Calculated properties

According to r²SCAN, hexagonal MgCuAl (P-62m, No. 189) has a theoretical density of 4.08 g cm⁻³, a cohesive energy per atom of 3.20 eV per atom and a density of states at the Fermi level of 0.277 per eV per atom. At the r2SCAN+rVV10 level, CaHg2 (P6/mmm) shows a cell volume per atom of 24.5 Å³ per atom. At the r²SCAN level, Na2LiP (P63/mmc) shows a minimum vertical gap Eg,dir of the model's initial r²SCAN bands of 1.39 eV. According to r²SCAN, SrPaN2 (R-3m) has a net magnetization of 0.00 μB/atom. At the r2SCAN+rVV10 level, rhombohedral cadmium hexafluorozirconate (CdZrF6) (R-3, No. 148) shows a static k value of 8.1. At the r²SCAN level, tetragonal BaNiN (P4_2/mmc, No. 131) shows a theoretical density of 6.27 g cm⁻³, a signed distance to the hull of all other phases (positive above) of 69 meV/atom and a density of states at the Fermi level of 0.35 per eV per atom. According to r²SCAN, BaCaRh2H6 (P4/mmm) has a net magnetization of 0.00 μB/atom. At the r2SCAN+rVV10 level, tetragonal YB2C2 (P4/mbm, No. 127) shows an intermediate-to-maximum principal plasma frequency ratio of 1. At the HSE level, Cs2SnI6 (Fm-3m) shows a calculated bandgap of 0.77 eV. According to r²SCAN, ZrTl (P4/mmm) has a ρ(300 K) for 8 nm × 8 nm wire from r2SCAN of 18.4 micro-ohm cm. According to r2SCAN+U, orthorhombic Na2NiF4 (Pbam, No. 55) has a theoretical density of 3.65 g cm⁻³. According to PBEsol with the coupling to phonons, LiYPt2As2 (P63/mmc) has a linear specific heat coefficient of 8.41 mJ/(mol K²).